crystal; case; theory; remark; result
hydroxylated wurtzite ZnO(0001) with 5.6 bridging OH per nm², after adsorbing 5.5 HCl per nm²; reaction HCl(g) → HCl(surface, split or whole), in-plane supercell area: 1.08 nm2; (RPA+rSE)@PBEsol//r2SCAN+rVV10; "not checked against measurements; a rebuilt layer, which a real surface needn't reach; the polar slab has an unscreened field"; mean energy of reaction for building up this coverage from zero -1.80 eV
gaseous Sn(OtBu)⁻; triplet, anion of: (tert-butoxo)tin; PBE0-D3(BJ)//ωB97X-D3(BJ); the singlet is spin-contaminated, so the true gap is probably about twice this; electronic energy difference (singlet minus triplet) 0.21 eV
ZrO2:Ce (Pca2₁, Ce on 9.38% of cation sites); stress-free, one Zr29Ce3O64 SQS, homogeneous ferroelectric reversal along the tetragonal-mediated path; GGA-PBEsol; "the same calculation in r2SCAN+rVV10 missed its lab check; real films switch at far lower fields"; "ideal coercive field from the steepest point of the switching energy profile, forward 7.5 MV/cm; intrinsic coercive field from max. dE/dP along the path, backward switching 7.0 MV/cm"
the gas-phase silylation Al(CH3CH(CH3)O)(CH3)2 + SiH4 → Al(SiH3)(CH3)2 + CH3CH(CH3)OH; -; CCSD(T)//ωB97X-D3(BJ); "not checked against measurements; the saddle lies below the separated products"; activation enthalpy ΔH‡ at 298 K for the singlet pathway from isolated reactants 125.4 kJ mol⁻¹
splitting of an adsorbed CO species into atomic C and atomic O, both adsorbed on Mo(111); -; harmonic transition-state theory on r2SCAN+rVV10//rev-vdW-DF2; the same calculation in rev-vdW-DF2 missed its lab check on barriers; "200 °C forward rate constant, log10(k/s⁻¹) 6.3; 300 °C forward rate constant, log10(k/s⁻¹) 7.4; 400 °C forward rate constant, log10(k/s⁻¹) 8.2; log10 of the reverse reaction rate per site in s⁻¹ at unit coverages and 300 °C -1.0; common logarithm of the reaction probability per molecule striking the surface from the gas at 300 °C 0.0"
the gas-phase dissociation CF3OH⁻ (in loosely held pieces) → CF3O⁻ + H; parent molecule: trifluoromethanol; ωB97M-V//ωB97X-D3(BJ); not checked against measurements; fragmentation energy at 0 K 1.16 eV
hafnon (HfSiO4); B_Si, charge 0, spin 1/2, about Cs symmetry, nucleus: Si with 4 O at 1.62 to 1.63 Å, 3.2 Å from the atom with the most spin; PBEsol on HSE06 geometries; the isotropic part lacks core polarization; "Si-29 contact hyperfine constant 1.73 MHz; b(²⁹Si) (A∥ = a + 2b) -0.26 MHz"
amorphous indium-zinc oxide (5:1 In:Zn); Zn atom (bonded to 4 O at 1.87 to 2.08 Å), defect-free, melt-quenched sample 2; r2SCAN with semicore states; "such values missed their lab check; a learned potential made the glass; the sign means little, as η is near 1"; ⁶⁷Zn quadrupole coupling constant (C_Q) -24.8 MHz
aqueous conversion of [Mn(C2H3N3)(H2O)5]²⁺ (octahedral, sextet, ligand bound by 1 ring N, protonated at ring N) to [Mn(C2H3N3)(H2O)4]²⁺ (trigonal bipyramidal, sextet, ligand bound by 1 ring N, protonated at ring N); "balanced by liquid water; ligand, in any protonation state: 1,2,4-triazole"; LC-ωPBE-D3(BJ)/SMD//B3LYP-D4 with no outer waters; not checked against measurements; standard Gibbs energy change at 25 °C 11.8 kJ mol⁻¹
otherwise adsorbate-free Si(001)-(2×1) capped by one monolayer of Ge; "reaction SiH2CH3* → SiH(CH3)* + H* (decomposition of an adsorbed fragment; the group's H moves to a surface Ge atom that is three or more bonds from its site, and its Si atom bonds to a surface Ge atom that is two bonds from its site) at the two atoms of one dimer (Ge-SiH2CH3 and Ge-H), 2.36 nm² simulation cell"; r2SCAN+rVV10; "this method missed its lab check on barriers; a state with two lone dangling bonds may have a lower, spin-polarized form; the saddle may be that of another motion"; "energy barrier 1.46 eV; reverse activation energy 1.40 eV"
sinoite (Si2N2O); N_O, charge +1, spin 1, about Cs symmetry, nucleus: Si with 4 N at 1.69 to 1.77 Å, 1.77 Å from the atom with the most spin, mean of 2 alike; DD-PBE0 on HSE06 geometries; "HSE06, which gave the structure, may spread the hole too far; the isotropic part lacks core polarization"; "Si-29 contact hyperfine constant 23.3 MHz; b(²⁹Si) (A∥ = a + 2b) -0.39 MHz"
amorphous indium-zinc oxide (1:3 In:Zn); O atom (bonded to 4 Zn at 1.95 to 2.10 Å), defect-free, melt-quenched sample 4; r2SCAN with semicore states; "such values missed their lab check; a learned potential made the glass"; oxygen-17 quadrupolar coupling C_Q 1.48 MHz